Calculated properties

Compound; System; Theory; Remark; Effective coordination number (ECN) of O; Mean O bond length [Å]
Sr-doped antipolar orthorhombic Pbca Hf0.75Zr0.25O2 with 3.12% Sr on the cation sites and 1.56% charge-compensating O vacancies on the O sites; no applied stress, one SQS realization with cell contents Hf23Zr8SrO63; r2SCAN+rVV10; -; 3.4; 2.133
antipolar orthorhombic (Pbca) Hf0.5Zr0.5O2 with Al on 12.5% of the cation sites and compensating vacancies on 3.12% of the O sites; clamped to the polar phase's (111) plane at 0% biaxial strain, in its own lowest orientation, one quasi-random Hf14Zr14Al4O62 cell; r2SCAN+rVV10; -; 3.3; 2.102
tetragonal (P42/nmc) HfO2 with Sr on 3.12% of the cation sites and W on 3.12% of the cation sites; stress-free, one quasi-random Hf30SrWO64 cell; r2SCAN+rVV10; the tetragonal cell is distorted, and is tetragonal only on average; 3.2; 2.122
monoclinic (P21/c) HfO2 with Sc on 9.38% of the cation sites and V on 9.38% of the cation sites; stress-free, one quasi-random Hf26Sc3V3O64 cell; r2SCAN+rVV10; -; 3.1; 2.073
polar orthorhombic HfO2 (space group Pca2_1) with 6.25% of the cations replaced by Y and 6.25% by V; no applied stress, one SQS realization with cell contents Hf28Y2V2O64; r2SCAN+rVV10; -; 3.2; 2.100
antipolar orthorhombic (Pbca) ZrO2 co-doped with 3.12 cat.% Ga and 3.12 cat.% V; no applied stress, one SQS realization with cell contents Zr30GaVO64; r2SCAN+rVV10; -; 3.4; 2.129
Al+V co-substituted ZrO2 with the tetragonal P42/nmc structure (cation-site fractions: 3.12% Al, 3.12% V); no applied stress, one SQS realization with cell contents Zr30AlVO64; r2SCAN+rVV10; -; 3.1; 2.106
polar orthorhombic (Pca21) HfO2 with Sr on 3.12% of the cation sites and Ta on 6.25% of the cation sites; stress-free, one quasi-random Hf29Ta2SrO64 cell; r2SCAN+rVV10; -; 3.4; 2.125